According to HSE06-D3(BJ) on r2SCAN+rVV10 geometries, one Ne atom on free-standing monolayer 1H-MoSe2 with one Se vacancy in the upper face (in its physisorption well on the upper side) has a computed gap between the filled and empty levels at Γ (in a periodic sheet of 80 atoms) of 1.59 eV.